Simulation summary

Formula; Space group; Method; Remark; net magnetic moment μ [μ_B/atom]
Mn2NiSi; F-43m; DFT (r2SCAN); -; 0.18
BaLa11; P-3m1; DFT (PBEsol); -; 0.00
Ca1 Mn1 Ni1 O4; Pmc2₁; r²SCAN+U; -; 0.00
Ba1 F1 Mg1 O4 P1; P2₁/c; DFT (r2SCAN); -; 0.00
Ni3 Ti2; Cmcm; DFT (r2SCAN); -; 0.00
zinc monosulfide (ZnS); Pnnm; r²SCAN+rVV10; -; 0.00
Ac6 I10 Ni1; P-1; r²SCAN+rVV10; -; 0.00
Ba3 N6 Ti2 Zr1; Pmmn; DFT (r2SCAN); -; 0.00
wurtzite InAs; P63mc; DFT (r2SCAN); -; 0.00
Bi2 Mn3 O11 Y1; Pn-3; DFT (r2SCAN); -; 0.47
H4 Li4 Rh1; I4/m; DFT (PBEsol); -; 0.00
B1 N1 O1 Ra1; R3c; r²SCAN+D4; -; 0.00
MgSeO4·2H2O; I-43d; DFT (r2SCAN); -; 0.00
Ag1 N6 W4; Pmm2; DFT (r2SCAN); -; 0.00
PtIn16Sb15; I-4m2; DFT (r2SCAN); -; 0.00
Nb2 O4 Sr1; Pnma; DFT (r2SCAN); the magnetic order is undecided; 0.00